Computed values

SnSeTe, sheet by PBE => average DOS within approximately ±0.2 eV of the Fermi level 0.266 states/eV per atom
vanadium iridium silicide (VIrSi2) (No. 26), in the unit cell of TiIrSi2 by LDA => average DOS within approximately ±0.2 eV of the Fermi level 0.607 states/eV per atom
Ta3BC2 (I4/mmm), at 16 GPa by PW91 => average DOS within approximately ±0.2 eV of the Fermi level 0.312 states/eV per atom
intermetallic ZrNb (No. 65) by PBE => average DOS within approximately ±0.2 eV of the Fermi level 1.711 states/eV per atom, mean Fermi speed 4.234 10⁵ m/s
GaAlNAs (Pmm2) by rSCAN => average DOS within approximately ±0.2 eV of the Fermi level 0.088 states/eV per atom
InAlCO (No. 156), +2.4% isotropic strain within the (0001) plane by PBEsol (remark: doubtful: the average over energy may be far from the value at the Fermi level itself, and can even change the other way) => average DOS within approximately ±0.2 eV of the Fermi level 0.138 states/eV per atom
manganese bismuth phosphide (Mn2BiP2) (No. 194) by rev-vdW-DF2 => average DOS within approximately ±0.2 eV of the Fermi level 0.762 states/eV per atom, spin polarisation of the electronic states near the Fermi level -47.00 %, largest on-site spin moment 2.343 Bohr magnetons
intermetallic WCo2 (No. 164) by LDA => average DOS within approximately ±0.2 eV of the Fermi level 1.321 states/eV per atom, mean Fermi speed 2.468 10⁵ m/s, spin polarisation of the electronic states near the Fermi level -19.29 %, largest on-site spin moment 0.171 Bohr magnetons
ordered Ta0.4Nb0.6N (No. 166) by optB88-vdW => average DOS within approximately ±0.2 eV of the Fermi level 0.466 states/eV per atom
hafnium zirconium vanadium nitride (Hf2Zr2VN5) (No. 166) by vdW-DF2 => average DOS within approximately ±0.2 eV of the Fermi level 0.480 states/eV per atom
intermetallic TaRe2 (No. 139) by PBEsol => average DOS within approximately ±0.2 eV of the Fermi level 0.669 states/eV per atom, mean Fermi speed 6.388 10⁵ m/s, Hill-averaged shear modulus GH 144.5 GPa, VRH Young's modulus 378.5 GPa, c11 505.5 GPa, c12 250.3 GPa
PtNi5 (P2/m), +2.25% uniaxial strain along [010] by TPSS => average DOS within approximately ±0.2 eV of the Fermi level 1.486 states/eV per atom, spin polarisation of the electronic states near the Fermi level -73.02 %, largest on-site spin moment 0.732 Bohr magnetons